BF$_{5}$Sn (P$\bar{1}$, #2) by r2SCAN => density ρ 3.80 g/cm3, formation energy with respect to competing phases -6 meV per atom, atomisation energy per atom 4.78 eV/atom
K$_{4}$Po$_{2}$Te (R$\bar{3}$m, #166) by r2SCAN+rVV10 => volume 45 A^3/atom
BrCl$_{3}$Pd$_{2}$ (P1, #1), temperature: 300, bands: hse06, carriers: holes, doping: 19 by strained cells' stresses (r2SCAN+rVV10) => longitudinal modulus used as AMSET input 44 GPa
CaCdH (P4/nmm, #129) by r2SCAN => formation energy -0.5 eV/atom
K$_{3}$O$_{2}$Tl (Imm2, #44) by r2SCAN => volume 25 A^3/atom
Cu$_{2}$ILuSe$_{2}$ (R$\bar{3}$m, #166) by HSE06 => volume 26 A^3/atom
CaAs2O6 (P-31m) by r2SCAN => density ρ 4.59 g/cm3, formation energy with respect to competing phases -73 meV per atom, atomisation energy per atom 4.70 eV/atom
B1 ytterbium monotelluride by r2SCAN+rVV10 => net magnetization 0.0 μB/atom
Hf$_{2}$Ir$_{3}$NZr$_{3}$ (P6$_{3}$/mcm, #193) by a learned potential, quasi-harmonic to first order, on a structure that the potential relaxed and DFT didn't => orientationally averaged coefficient of linear thermal expansion α at 300 K from a machine-learned interatomic potential 7.8 ppm/K, linear thermal expansivity α averaged over 300–1000 K with a machine-learned force field 8.2 ppm/K, Grüneisen parameter γ at 300 K (MLIP) 2.05, thermal pressure coefficient at 300 K from a machine-learning potential 4.67 MPa/K, MLIP-predicted coefficient of thermal expansion α$_{a}$ at 300 K 6.3 ppm/K, α$_{b}$ (300 K, MLIP) 6.3 ppm/K
AsGa$_{2}$InTe$_{3}$ (Cm, #8), temperature: 300, bands: hse06, carriers: holes, doping: 19 by perturbation theory (r2SCAN) => ε$_{∞}$ (AMSET input) 10.4
CH$_{2}$N$_{2}$ (Fdd2, #43) by HSE06 => calculated energy gap 7.0 eV
Al$_{2}$Ba$_{2}$CsH$_{11}$ (I4/mmm, #139) by r2SCAN => calculated energy gap 3.4 eV
IInO$_{3}$Ti (R$\bar{3}$, #148) by r2SCAN => calculated smallest valence-to-conduction band separation at the same k-point 2.34 eV
O3-NaO$_{2}$Rh (R$\bar{3}$m, #166) by r2SCAN => density ρ 6.10 g/cm3, formation energy with respect to competing phases -79 meV per atom, atomisation energy per atom 4.40 eV/atom
Ge$_{2}$ReZn$_{2}$ (Fmmm, #69) by r2SCAN => volume 19 A^3/atom
elpasolite Cl$_{6}$Cs$_{2}$KSc by r2SCAN+rVV10 => hole effective mass in the heaviest direction 3.00 mₑ, splitting between the top two valence bands at the VBM 0.00 eV, closest approach in energy of the next band to the lowest conduction band in the vicinity of the CBM 0.00 eV, smallest energy separation to the next band among states near the valence band maximum 0.00 eV, magnitude of the exchange splitting of the conduction band edge 0.00 eV, energy separation between the VBM and the opposite-spin valence band edge 0.00 eV
Hf$_{3}$Si$_{2}$ (P4/mbm, #127) by PBEsol => logarithmic average phonon frequency ω$_{log}$ 17.4 meV, clean-limit London penetration depth 61 nm, coherence length ξ of the defect-free superconductor 1696 nm, λ × mean-squared phonon energy 211 meV²
BHfMo (Cmcm, #63) by r2SCAN => density ρ 11.52 g/cm3, formation energy with respect to competing phases 53 meV per atom, atomisation energy per atom 6.63 eV/atom, density of states at the Fermi level 0.42 per eV per atom
Ag$_{2}$S$_{4}$SbTm (C2, #5) by r2SCAN+rVV10 (remark: 4f moments left out) => net magnetization 0.0 μB/atom
La$_{3}$Sc (Pm$\bar{3}$m, #221) by r2SCAN+rVV10 => volume 33 A^3/atom
Tl4BeO2F2 (C2) by r2SCAN => density ρ 8.32 g/cm3, formation energy with respect to competing phases 101 meV per atom, atomisation energy per atom 3.79 eV/atom
Al$_{2}$BeTe$_{4}$ (I$\bar{4}$, #82) by r2SCAN+rVV10 => formation energy -0.5 eV/atom
Co$_{4}$Ge$_{2}$ScSi$_{2}$Y (P4/mmm, #123) by r2SCAN => volume 14 A^3/atom
AgAu$_{3}$O$_{6}$ (Pc, #7) by HSE06 => calculated smallest valence-to-conduction band separation at the same k-point 1.92 eV, calculated SOC-corrected band gap 1.57 eV